r2SCAN+rVV10 gives Fm-3m Co2MnGe(110) on F-43m AlP(110) (remark: this method failed a lab check: work of separation) a work of separation of 2.47 J/m². r2SCAN meta-GGA predicts that the Al/a-Al₂O₃ interface (remark: a learned potential made the glass; this method failed a lab check: effective work function on HfO₂) has an effective work function of 3.76 eV. r2SCAN meta-GGA gives Al2Ti5N3 (R-3m) a formation energy of -1.4 eV per atom. r2SCAN+rVV10 with HSE06 band edges gives TiTc(100)/Ag₃PS₄(100), fit 2 (remark: this method failed a lab check: a barrier's change between two metals on one substrate) an electron barrier of 1.05 eV and a hole barrier of 1.24 eV. r2SCAN meta-GGA predicts that the SrTi/a-HfO₂ interface (remark: a learned potential made the glass; this method failed a lab check: effective work function on HfO₂) has an effective work function of 3.26 eV. HSE06 with spin–orbit coupling gives the interface of GaAs with AlAsSb (6.25% Sb), coherently strained to (001)-oriented AlAs₀.₈₇₅P₀.₁₂₅ an electron barrier from the first layer into the second of 0.0254 eV, a hole barrier from the first layer into the second of 0.420 eV, a calculated first layer's gap of 1.31 eV and a calculated second layer's gap of 1.76 eV. r2SCAN+rVV10 with HSE06 band edges predicts that Ti₂GaN(0001)/MgSiAs₂(110), fit 2 (remark: this method failed a lab check: a barrier's change between two metals on one substrate) has an electron barrier of 0.379 eV and a hole barrier of 1.38 eV. r2SCAN+rVV10 predicts that the BeTe(100)/cubic C(100) interface has a shortest distance across of 1.77 Å. r2SCAN+rVV10 gives the TiN(100)/Ge₄As₂Te₇(0001) interface a shortest distance across of 3.07 Å and an interface dipole of -1.41 eV. r2SCAN+rVV10 gives the rock-salt NbN(100)/PtO₂(110) interface a shortest distance across of 1.96 Å and an interface dipole of -4.21 eV. r2SCAN+rVV10 with HSE06 band edges predicts that phosphorene/MoTe₂ bilayer has an electron barrier from the lower sheet into the upper of -0.0495 eV. r2SCAN meta-GGA predicts that monoclinic bismuth scandate has a formation energy of -2.5 eV per atom. r2SCAN+rVV10 predicts that the Li(100)/ZrSi(010) interface has a work of separation of 1.74 J/m², a shortest distance across of 2.48 Å and a contact potential of -1.59 eV. HSE06 with r2SCAN's spin-orbit shift predicts that MoSi₂N₄/MoTe₂ bilayer has a calculated lower sheet's gap of 1.37 eV and a calculated upper sheet's gap of 2.40 eV. r2SCAN+rVV10 with HSE06 band edges gives P63/mmc NbSe2(0001) on Ia-3 Mg3P2(110) (remark: this method failed a lab check: a barrier's change between two metals on one substrate) an electron barrier of 1.17 eV and a hole barrier of 1.06 eV. r2SCAN+rVV10 gives the NiB(010)/Ta₄N₅(100) interface, fit 2 a work of separation of 2.30 J/m², a shortest distance across of 1.94 Å and a contact potential of 1.62 eV.